DFT results

Within PBEsol, HfPdNiAl (P-6m2) is found to have a formation energy of -0.72 eV per atom.

Within r2SCAN, Ta8Ir (I4/mmm) is found to have a formation energy of -0.21 eV per atom.